1. interstitial H in a Ti3AlC(001)/m-HfO2(001)/Ti3AlC(001) stack, electrode side of interface 1, 4.1 Å from the interface, 7.5×10¹³ /cm²: PBEsol (remark: one site in one model) q_B(H), the net Bader charge -0.85 e
2. interstitial H in a TiN(001)/a-SiO2/TiN(001) stack with an excess of 1.7 O per nm², electrode side of interface 1, 3.2 Å from the interface, 8.6×10¹³ /cm²: PBEsol (remark: one site in one model) q_B(H), the net Bader charge -0.34 e
3. interstitial H in a stack of monoclinic HfO2(010) between TiN(001) electrodes, 3.1 Å inside the electrode from interface 1, 9.4×10¹³ per cm²: LAK (remark: one site in one model) q_B(H), the net Bader charge -0.41 e
4. interstitial H in a stack of monoclinic ZrO2(010) between TiN(001) electrodes with 5.5 more O per nm², 3.3 Å inside the electrode from interface 1, 9.2×10¹³ per cm²: LAK (remark: one site in one model; only metastable here) q_B(H), the net Bader charge -0.44 e
5. interstitial H in a stack of monoclinic HfO2(010) between Mo(110) electrodes with 5.6 more O per nm², 3.3 Å inside the electrode from interface 1, 9.4×10¹³ per cm²: HSE06 (remark: one site in one model) q_B(H), the net Bader charge -0.55 e
6. interstitial hydrogen in an amorphous Al2O3 stack between TiN(001) electrodes, electrode side of interface 2, 3.6 Å from the interface, 8.6×10¹³ /cm²: PBEsol (remark: one site in one model) q_B(H), the net Bader charge 0.20 e
7. cubic BAs (F-43m), H at the As position: r²SCAN Bader charge on H for defect charge state q = -1 -0.60 e
8. wurtzite InN, H at the N position: r²SCAN Bader charge on H for defect charge state q = +2 -0.55 e
9. alpha-Ga2O3 (R-3c), H at the O position: r²SCAN Bader charge on H for defect charge state q = +1 -0.53 e
10. 2H-WS2, H at the S position: r2SCAN+rVV10 (remark: this charge state isn't settled) Bader charge on H for defect charge state q = -1 -0.38 e
11. cubic dysprosium oxide Dy2O3 (Ia-3), H at the O position: r²SCAN (remark: this charge state isn't settled; may be far off, from a poor partition) Bader charge on H for defect charge state q = +1 -0.70 e, Bader charge on H for defect charge state q = -1 -0.68 e
12. cristobalite-like GeSe2 (I-42d), interstitial H: r2SCAN+rVV10 Bader charge on H for defect charge state q = +1 0.03 e, Bader charge on H for defect charge state q = -1 -0.06 e
13. interstitial H in a TaN(001)/m-HfO2(001)/TaN(001) stack, electrode side of interface 1, 3.3 Å from the interface, 7.5×10¹³ /cm²: PBEsol (remark: one site in one model; unstable Bader basins) q_B(H), the net Bader charge -0.48 e
14. interstitial H in a stack of monoclinic HfO2(010) between Pt(111) electrodes, 3.8 Å inside the electrode from interface 1, 9.4×10¹³ per cm²: LAK (remark: one site in one model; only metastable here; run without spin) q_B(H), the net Bader charge -0.07 e